First-principles data

formula & space group & system & method & remark & result \\
\hline
Bi2Sb4Se3Te6 & P3m1 & point defect Ti_{Bi} (next to 6 Te), 1-in-6 replacement & PBEsol+SOC & doubtful: the moment doesn't fit the electron count, so bands are partly filled on this k-mesh & net spin moment of the cell 0.806 μB; largest spin moment on one atom 0.524 μB; largest orbital moment on one atom, in size 0.074 μB \\
Na4TlI5 & Immm & - & r2SCAN & - & computed band gap 3.5 eV \\
CsAgF3 & Cmmm & point defect V_{F}× (site 1 of 2), vs. pure elements, 30 atoms/cell & optPBE-vdW & doubtful: it includes the strain energy of another functional's geometry & formation energy 2.2 eV \\
Al2Te5 & I4/m & - & PBEsol+D3(BJ) & - & volume 28 Å³ per atom \\
SrAuIn & Pnma & (1 0 0) slab, 7.7-Å-thick slab & r2SCAN & - & surface energy 0.8 J/m² \\
BaMg2O3 & Immm & - & OFR2 & doubtful: it includes the strain energy of another functional's geometry & formation energy -2.7 eV per atom \\
Mg3YZn3 & P6_3/m & (0001) slab, 4.5-Å-thick slab & r2SCAN & - & surface energy 0.9 J/m² \\
MnS2O6F2 & P-3 & point defect V_{F}×, 33-atom supercell & DD-r2SCANH & - & computed gap between filled and empty levels 4.931 eV; net spin moment of the cell 14 μB; largest spin moment on one atom 4.646 μB \\